Simulation summary

At the r²SCAN level, mullite-type Al₄Bi₂O₉ (temperature: 300 K) shows a median free path (heat carriers) of 99 nm, a median speed (heat carriers) of 2.8 km/s and a median lifetime (heat carriers) of 35 ps.
According to r²SCAN, Ba₃MoO₆ (R3̄) (temperature: 300 K) has a median free path (heat carriers) of 47 nm, a median speed (heat carriers) of 2.1 km/s and a median lifetime (heat carriers) of 19 ps.